r²SCAN gives GdNiIr₄ (#47) a formation energy from the elements of -0.38 eV atom⁻¹.

r²SCAN gives MgVH₄ (#123) a formation energy from the elements of -0.22 eV atom⁻¹.

r²SCAN gives SrB2C6 (P6/mmm) a formation energy from the elements of -0.23 eV atom⁻¹.

r²SCAN gives Ba₂MnZn₂Sb₂O₂ (#139) a formation energy from the elements of -1.44 eV atom⁻¹.